Computed values

Calculations on a Ga atom (with a share of the trapped electrons; neighbours O at 1.81, 1.83 and 1.96 Å; nearest metal Ga at 2.60 Å; 1.56 Å from the defect) at an O vacancy (charge 0; the missing O was bonded to 2 Ga and 1 Zn; nearest metals Ga at 1.6 Å, Ga at 1.6 Å, Zn at 2.0 Å, Zn at 3.8 Å and In at 3.8 Å) in amorphous InGaZnO4 with HSE06 ΔSCF on r2SCAN geometries (remark: not checked against measurements; a learned potential made the glass) yield a ΔE$_{B}$(Ga 2p) with respect to the pristine-film Ga average of -0.05 eV.